Within MACE-MPA-0 (machine-learned potential), TiCo2As2 [P-3m1] (+1% uniaxial strain along [1-100]) is found to have an energy relative to the unstrained structure of 0.495 meV atom⁻¹ and a σ_uniaxial (tensile > 0) of 1.058 GPa.
In₃Ga₄Sb₄As₃ [R3m, rhombohedral] (+3.6% equibiaxial strain in (0001)) was studied in r²SCAN, where its energy relative to the unstrained structure equals 24.05 meV atom⁻¹ and its avg. in-plane stress (+ = tension) equals 3.498 GPa.
Pb4SbAsBr2 [I-4m2] (+4.5% biaxial strain in the (001) plane) was studied in WC, where its energy relative to the unstrained structure equals 38.44 meV atom⁻¹ and its avg. in-plane stress (+ = tension) equals 3.819 GPa.
intermetallic TiPt₈ [I4/mmm, tetragonal] (-2% strain applied along the [110] axis) was studied in PET-MAD-S 1.6 (machine-learned potential), where its energy relative to the unstrained structure equals 3.876 meV atom⁻¹ and its σ_uniaxial (tensile > 0) equals -4.004 GPa.